Q: What does r²SCAN give for Ni₂Nb (Cmcm) (+0.8% biaxial strain in the (001) plane)?
A: The volume is 13.1 Å³/atom.

Q: What does MACE-MPA-0 (machine-learned potential) give for Ta₄Zr₃HfN₄ (I4mm)?
A: The lowest optical phonon at the zone centre (negative if imaginary) is 75.74 cm⁻¹.

Task: estimate the OFR2 result for Ag₂LaSrSb₂ (P3̄m1) (remark: doubtful: it includes the strain energy of another functional's geometry).
Answer: energy of formation -0.81 eV/atom

Task: estimate the HSE result for Ti2CO (P4/mmm).
Answer: calculated band gap 0.00 eV

Q: What does GGA-PBEsol give for NbLaBa₂O₆ (R3̄)?
A: The static permittivity is 72.2.
Experiment gives BaLa0.5Nb0.5O3 (alloy) a static permittivity of 45 (ceramic, microwave frequency).

Task: estimate the r²SCAN result for TaAlBa₂O₆ (Fm3̄m) (at 2 GPa).
Answer: calculated band gap 4.15 eV

Q: What does SevenNet-l3i5 (machine-learned potential) give for Pb₂Hf (P4/nmm)?
A: The energy of formation is 0.22 eV/atom.

Task: estimate the r²SCAN result for Cu₂YP₂ (P3̄m1).
Answer: density of states within about 0.2 eV of the Fermi level 0.468 states/eV per atom, Drude plasma energy (mean over directions) 4.829 eV, Drude plasma energy (in the basal plane) 4.903 eV, Drude plasma energy (along c) 4.677 eV, resistivity times mean free path, ρλ (mean over directions) 12.62 10⁻¹⁶ Ω m² and resistivity times mean free path, ρλ (in the basal plane) 12.72 10⁻¹⁶ Ω m²